DFT results

Crystal & Symmetry & observed & Method & Result \\
\hline
RuRhAgAl & F-43m & - & PBE & elastic constant C44 97.29 GPa; Poisson's ratio (Hill average) 0.353; longitudinal speed of sound in a polycrystal 5.218 km/s; transverse speed of sound in a polycrystal 2.486 km/s; elastic Debye temperature 339.3 K \\
NbTaLiNaO$_6$ & R3 & - & PBEsol & elastic constant C44 22.21 GPa; highest zone-centre vibration of the computed cell 785.8 cm⁻¹; energy of mixing from NaLiNb2O6 and NaLiTa2O6 in the R3 structure 1.171 meV/atom; Poisson's ratio (Hill average) 0.302; longitudinal speed of sound in a polycrystal 4.929 km/s; transverse speed of sound in a polycrystal 2.623 km/s \\
Al$_4$PAs$_2$Sb & P3m1 & - & PET-MAD-S 1.6 (machine-learned potential) & elastic constant C44 31.09 GPa; Poisson's ratio (Hill average) 0.266; Vickers hardness (empirical estimate) 5.528 GPa; longitudinal speed of sound in a polycrystal 5.668 km/s; transverse speed of sound in a polycrystal 3.202 km/s; elastic Debye temperature 368.3 K \\
SnPb$_2$Se$_2$Te & I4/mmm & - & LDA & elastic constant C44 14.87 GPa; Poisson's ratio (Hill average) 0.272; longitudinal speed of sound in a polycrystal 3.445 km/s; transverse speed of sound in a polycrystal 1.928 km/s; elastic Debye temperature 209.8 K \\
Zn$_4$MgCdO$_6$ & R3 & - & MACE-MPA-0 (machine-learned potential) & elastic constant C44 30.35 GPa; highest zone-centre vibration of the computed cell 524.1 cm⁻¹; energy of mixing from CdZn5O6 and CdMg5O6 in the R3 structure -1.654 meV/atom \\
Ni2CdPb & P-6m2 & - & PET-OMat-S (machine-learned potential) & elastic constant C44 32.00 GPa \\
SnSi$_2$CGe$_2$ & P3m1 & - & MACE-MPA-0 (machine-learned potential) & elastic constant C44 28.29 GPa; Poisson's ratio (Hill average) 0.317; Vickers hardness (empirical estimate) 5.188 GPa; longitudinal speed of sound in a polycrystal 5.272 km/s; transverse speed of sound in a polycrystal 2.730 km/s; elastic Debye temperature 335.5 K \\
ZnMgSe$_2$ & P3m1 & - & PET-OMAD-S (machine-learned potential) & elastic constant C44 14.32 GPa \\
MgZnSi2O6 & R3 & - & PBE & elastic constant C44 56.21 GPa; highest zone-centre vibration of the computed cell 752.4 cm⁻¹; Poisson's ratio (Hill average) 0.280; longitudinal speed of sound in a polycrystal 8.351 km/s; transverse speed of sound in a polycrystal 4.613 km/s; elastic Debye temperature 730.4 K \\
AlNbHfC & P$\bar{3}$m1 & - & PET-OMAD-S (machine-learned potential) & elastic constant C44 109.2 GPa; Poisson's ratio (Hill average) 0.226 \\
NbTaLiNaS$_6$ & R3 & - & PET-OMat-S (machine-learned potential) & elastic constant C44 10.12 GPa; highest zone-centre vibration of the computed cell 398.5 cm⁻¹; energy of mixing from Li2TaNbS6 and Na2TaNbS6 in the R3 structure 8.065 meV/atom; Poisson's ratio (Hill average) 0.316; longitudinal speed of sound in a polycrystal 3.855 km/s; transverse speed of sound in a polycrystal 1.999 km/s \\
Ag$_3$Ca$_3$As$_2$P & P$\bar{6}$2m & - & SevenNet-0 (machine-learned potential) & elastic constant C44 22.11 GPa; highest zone-centre vibration of the computed cell 187.7 cm⁻¹; energy of mixing from CaAgAs and CaAgP in the P-62m structure 7.196 meV/atom; Poisson's ratio (Hill average) 0.330; longitudinal speed of sound in a polycrystal 4.006 km/s; transverse speed of sound in a polycrystal 2.017 km/s \\
FeAgAs & P4/nmm & - & MACE-MPA-0 (machine-learned potential) & elastic constant C44 17.40 GPa; Poisson's ratio (Hill average) 0.380; longitudinal speed of sound in a polycrystal 4.160 km/s; transverse speed of sound in a polycrystal 1.832 km/s; elastic Debye temperature 247.3 K \\
HfGe$_2$TiO$_8$ & I$\bar{4}$ & - & PBEsol & elastic constant C44 53.83 GPa \\
Si$_5$C$_2$Ge$_3$ & I$\bar{4}$m2 & - & PET-OMAD-S (machine-learned potential) & elastic constant C44 75.01 GPa; Poisson's ratio (Hill average) 0.263; Vickers hardness (empirical estimate) 9.498 GPa; longitudinal speed of sound in a polycrystal 7.056 km/s; transverse speed of sound in a polycrystal 3.999 km/s; elastic Debye temperature 523.8 K \\
Rh$_3$Ru$_7$ & P$\bar{6}$m2 & - & PET-OMAD-S (machine-learned potential) & elastic constant C44 148.9 GPa; Poisson's ratio (Hill average) 0.270 \\
NbSi$_3$C$_4$ & P3m1 & - & PET-OMat-S (machine-learned potential) & elastic constant C44 64.92 GPa; Poisson's ratio (Hill average) 0.266 \\
Pd$_2$InCu$_3$Ag$_3$Co$_3$ & P3m1 & - & MACE-MPA-0 (machine-learned potential) & elastic constant C44 24.53 GPa; highest zone-centre vibration of the computed cell 268.6 cm⁻¹; energy of mixing from CoAgCuIn and CoAgCuPd in the P3m1 structure -54.35 meV/atom; Poisson's ratio (Hill average) 0.354; longitudinal speed of sound in a polycrystal 3.998 km/s; transverse speed of sound in a polycrystal 1.901 km/s \\
In2Ga3PAs4 & R3m & - & PBEsol & elastic constant C44 31.49 GPa; Poisson's ratio (Hill average) 0.269; Vickers hardness (empirical estimate) 5.340 GPa; longitudinal speed of sound in a polycrystal 4.612 km/s; transverse speed of sound in a polycrystal 2.595 km/s; elastic Debye temperature 296.6 K \\
ScY$_3$B$_8$ & P6/mmm & - & MACE-MPA-0 (machine-learned potential) & elastic constant C44 125.5 GPa; highest zone-centre vibration of the computed cell 697.6 cm⁻¹; energy of mixing from ScB2 and YB2 in the P6/mmm structure 27.83 meV/atom; Poisson's ratio (Hill average) 0.172; longitudinal speed of sound in a polycrystal 8.587 km/s; transverse speed of sound in a polycrystal 5.407 km/s \\
Zn$_2$CuIrLu$_4$ & R$\bar{3}$m & - & SevenNet-l3i5 (machine-learned potential) & elastic constant C44 22.88 GPa; Poisson's ratio (Hill average) 0.363; longitudinal speed of sound in a polycrystal 3.236 km/s; transverse speed of sound in a polycrystal 1.500 km/s; elastic Debye temperature 184.8 K \\
Ga$_2$InScO$_6$ & R3 & - & PBEsol & elastic constant C44 68.58 GPa; highest zone-centre vibration of the computed cell 634.1 cm⁻¹; Poisson's ratio (Hill average) 0.318; longitudinal speed of sound in a polycrystal 6.824 km/s; transverse speed of sound in a polycrystal 3.527 km/s; elastic Debye temperature 531.0 K \\
Al$_3$InO$_6$ & R3 & - & SevenNet-l3i5 (machine-learned potential) & elastic constant C44 94.50 GPa; Poisson's ratio (Hill average) 0.277; longitudinal speed of sound in a polycrystal 8.292 km/s; transverse speed of sound in a polycrystal 4.605 km/s; elastic Debye temperature 715.1 K \\
VTaN$_2$ & P$\bar{6}$m2 & - & SevenNet-0 (machine-learned potential) & elastic constant C44 37.79 GPa \\
Zn$_5$MgO$_6$ & P31m & - & MACE-MPA-0 (machine-learned potential) & elastic constant C44 36.16 GPa \\
In$_2$AgNiPd & P3m1 & - & SevenNet-0 (machine-learned potential) & elastic constant C44 18.60 GPa \\
LiNbO3-type TaLiO$_3$ & - & C44 = 96 GPa, Poisson's ratio = 0.207 (trigonal, 298 K, Hill average of single-crystal elastic constants), longitudinal speed of sound = 6.19 km/s (acoustic velocity for backward Brillouin scattering), transverse speed of sound = 3.6 km/s, Debye temperature = 527.6 K (trigonal, 298 K, from elastic constants, Hill average of single-crystal elastic constants) & PBEsol & elastic constant C44 90.93 GPa; Poisson's ratio (Hill average) 0.229; longitudinal speed of sound in a polycrystal 5.810 km/s; transverse speed of sound in a polycrystal 3.444 km/s; elastic Debye temperature 518.4 K \\
Al$_2$Ga$_5$As$_3$Sb$_4$ & R3m & - & PET-OMat-S (machine-learned potential) & elastic constant C44 27.45 GPa; Poisson's ratio (Hill average) 0.246; Vickers hardness (empirical estimate) 4.548 GPa \\
GaIn$_4$As$_5$ & R3m & - & PBEsol & elastic constant C44 24.89 GPa; Poisson's ratio (Hill average) 0.291; Vickers hardness (empirical estimate) 4.214 GPa; longitudinal speed of sound in a polycrystal 4.136 km/s; transverse speed of sound in a polycrystal 2.247 km/s; elastic Debye temperature 248.3 K \\
Zr6CoInSb & P-62m & - & MACE-MPA-0 (machine-learned potential) & elastic constant C44 62.85 GPa; highest zone-centre vibration of the computed cell 211.7 cm⁻¹ \\
CrTiN$_2$ & P4/mmm & - & PET-OMat-S (machine-learned potential) & elastic constant C44 104.8 GPa; Poisson's ratio (Hill average) 0.243; longitudinal speed of sound in a polycrystal 8.246 km/s; transverse speed of sound in a polycrystal 4.806 km/s; elastic Debye temperature 756.4 K \\
GaAl$_3$Sr$_4$Si$_4$H$_4$ & P3m1 & - & PET-OMat-S (machine-learned potential) & elastic constant C44 43.36 GPa; highest zone-centre vibration of the computed cell 1239 cm⁻¹; energy of mixing from SrAlSiH and SrGaSiH in the P3m1 structure 1.072 meV/atom; Poisson's ratio (Hill average) 0.177; longitudinal speed of sound in a polycrystal 5.640 km/s; transverse speed of sound in a polycrystal 3.533 km/s \\